PBE0-D3(BJ)//ωB97X-D3(BJ) predicts that the gas-phase dissociative ionization e⁻ + (SiMe2OMe)2O → CH3Si(O)(CH3)OSi(CH3)2OCH3⁺ (rearranged) + CH3 + 2 e⁻ (parent molecule: 1,3-dimethoxytetramethyldisiloxane) (remark: not checked against measurements) has a thermochemical reaction threshold ΔE(0 K) of 8.70 eV.
PBE0-D3(BJ)//ωB97X-D3(BJ) predicts that the gas-phase ion-pair formation e⁻ + SiMe4 → SiMe3⁺ + CH3⁻ + e⁻ (remark: not checked against measurements) has a thermochemical reaction threshold ΔE(0 K) of 10.10 eV.
ωB97M-V//ωB97X-D3(BJ) gives the SiH3⁺ + Ga + 2e⁻ fragmentation channel of gas-phase Ga(SiH3) under electron ionization (remark: not checked against measurements) a thermochemical reaction threshold ΔE(0 K) of 10.24 eV.
ωB97M-V//ωB97X-D3(BJ) predicts that the gas-phase dissociative electron attachment e⁻ + AlH2(NMe3) → AlH(NMe3)⁻ (as loosely held pieces) + H (remark: not checked against measurements) has a thermochemical reaction threshold ΔE(0 K) of 2.87 eV.
ωB97M-V//ωB97X-D3(BJ) predicts that the gas-phase dissociative ionization e⁻ + MoO2Cl2(AsH3) → MoO2Cl2⁺ + AsH3 + 2 e⁻ (remark: not checked against measurements) has a thermochemical reaction threshold ΔE(0 K) of 11.70 eV.
PBE0-D3(BJ)//ωB97X-D3(BJ) predicts that the gas-phase ion-pair formation e⁻ + SiH3(dmp) → SiH3⁻ + dmp⁺ (rearranged) + e⁻ (dmp: 3-dimethylaminopropyl) (remark: not checked against measurements) has a thermochemical reaction threshold ΔE(0 K) of 7.24 eV.
PBE0-D3(BJ)//ωB97X-D3(BJ) predicts that the gas-phase dissociative ionization e⁻ + Et2S → CH3CH2S + C2H5⁺ + 2 e⁻ (parent molecule: diethyl sulfide) (remark: not checked against measurements) has a thermochemical reaction threshold ΔE(0 K) of 11.11 eV.
ωB97M-V//ωB97X-D3(BJ) predicts that the gas-phase ion-pair formation e⁻ + HSCH2CH2SH → CH2CH2SH⁺ (rearranged) + SH⁻ + e⁻ (parent molecule: 1,2-ethanedithiol) (remark: not checked against measurements) has a thermochemical reaction threshold ΔE(0 K) of 7.52 eV.